Calculated properties

Task: estimate the r2SCAN result for orthorhombic Ca₃SrGe₂ (Pmc2₁) (600 K).
Answer: frequency below which heat is carried (50%) 43 cm-1 and frequency below which heat is carried (90%) 126 cm-1

Q: What does r2SCAN+U+rVV10 give for triclinic V₂Te₂O₇F₂ (P-1) (300 K)?
A: The frequency below which heat is carried (50%) is 53 cm-1 and the frequency below which heat is carried (90%) is 326 cm-1.

Q: What does r2SCAN give for monoclinic Ca₅N₂S₂ (C2/m) (300 K)?
A: The frequency below which heat is carried (50%) is 65 cm-1 and the frequency below which heat is carried (90%) is 213 cm-1.

Task: estimate the r2SCAN+U result for rhombohedral Ni₅Sr₆O₁₅ (R32) (600 K).
Answer: frequency below which heat is carried (50%) 55 cm-1 and frequency below which heat is carried (90%) 329 cm-1

Task: estimate the r2SCAN+U result for 8H-MnBaO₃ (300 K).
Answer: frequency below which heat is carried (50%) 62 cm-1 and frequency below which heat is carried (90%) 321 cm-1

Q: What does r2SCAN give for monoclinic Y₃LaS₆ (P2₁/m) (300 K)?
A: The frequency below which heat is carried (50%) is 49 cm-1 and the frequency below which heat is carried (90%) is 123 cm-1.

Task: estimate the r2SCAN result for Mg5ZnO6 (C2/m) (at 300 K).
Answer: frequency below which heat is carried (50%) 92 cm-1 and frequency below which heat is carried (90%) 379 cm-1

Task: estimate the r2SCAN+rVV10 result for chalcopyrite GaCuTe₂ (I-42d) (300 K).
Answer: frequency below which heat is carried (50%) 34 cm-1 and frequency below which heat is carried (90%) 75 cm-1

Task: estimate the r2SCAN result for monoclinic YNaO₂ (C2/c) (600 K).
Answer: frequency below which heat is carried (50%) 67 cm-1 and frequency below which heat is carried (90%) 241 cm-1

Task: estimate the r2SCAN+U result for rhombohedral NiZnLa₂O₆ (R-3) (300 K).
Answer: frequency below which heat is carried (50%) 85 cm-1 and frequency below which heat is carried (90%) 387 cm-1

Q: What does r2SCAN give for orthorhombic MgP₂ (Cmce) (300 K)?
A: The frequency below which heat is carried (50%) is 68 cm-1 and the frequency below which heat is carried (90%) is 178 cm-1.

Task: estimate the r2SCAN+rVV10 result for 3R-MoSe2 (R3m) (at 600 K).
Answer: frequency below which heat is carried (50%) 64 cm-1 and frequency below which heat is carried (90%) 128 cm-1

Task: estimate the r2SCAN+rVV10 result for rhombohedral GaSiSe (R-3m) (300 K).
Answer: frequency below which heat is carried (50%) 63 cm-1 and frequency below which heat is carried (90%) 160 cm-1

Task: estimate the r2SCAN result for Ho3Cu3Sb4 (I-43d) (at 600 K).
Answer: frequency below which heat is carried (50%) 33 cm-1 and frequency below which heat is carried (90%) 107 cm-1

Task: estimate the r2SCAN result for monoclinic Y₁₅LuO₂₄ (C2) (600 K).
Answer: frequency below which heat is carried (50%) 59 cm-1 and frequency below which heat is carried (90%) 127 cm-1

Q: What does r2SCAN give for monoclinic InSrF₅ (C2/c) (300 K)?
A: The frequency below which heat is carried (50%) is 58 cm-1 and the frequency below which heat is carried (90%) is 212 cm-1.